unmodified aluminum (111), ordered monolayer of the phosphonic acid C10H6F17O3P (R-PO(OH)2 → RPO3H* + ½ H2, R = 1H,1H,2H,2H-perfluorodecyl), 1-molecule cell, 3.63 molecules/nm² / rev-vdW-DF2 (remark: not checked against measurements) / substrate work function before coating: 4.30 eV
unmodified iridium (111), ordered monolayer of the phosphonic acid C18H39O3P (R-PO(OH)2 → RPO3* + H2, R = octadecyl), 1-molecule cell, 3.93 molecules/nm² / BEEF-vdW on rev-vdW-DF2 geometries (remark: not checked against measurements) / substrate work function before coating: 5.71 eV
unmodified titanium (0001), ordered monolayer of the thiol C4H10S (R-SH → RS* + ½ H2, R = butyl), 2-molecule cell, 3.85 molecules/nm² / BEEF-vdW on rev-vdW-DF2 geometries (remark: not checked against measurements; r2SCAN+rVV10's magnetism here may be an artefact) / substrate work function before coating: 4.53 eV
unmodified cobalt (0001), ordered monolayer of the carboxylic acid C12H25NO2 (R-COOH → RCOO* + ½ H2, R = 11-aminoundecyl), 1-molecule cell, 3.81 molecules/nm² / optB88-vdW on rev-vdW-DF2 geometries (remark: not checked against measurements; noisy by about 0.05 eV) / substrate work function before coating: 5.23 eV
unmodified silver (111), ordered monolayer of the sulfonic acid C12H26O3S (R-SO3H → RSO3* + ½ H2, R = dodecyl), 1-molecule cell, 3.47 molecules/nm² / optB88-vdW on rev-vdW-DF2 geometries (remark: not checked against measurements; noisy by about 0.05 eV) / substrate work function before coating: 4.82 eV
adsorbate-free RuAl(110), ordered monolayer of the thiol C7H8S (R-SH → RS* + ½ H2, R = benzyl), 2-molecule cell, 3.19 molecules/nm² / optB88-vdW on rev-vdW-DF2 geometries (remark: not checked against measurements; r2SCAN+rVV10's magnetism here may be an artefact; noisy by about 0.05 eV) / substrate work function before coating: 4.92 eV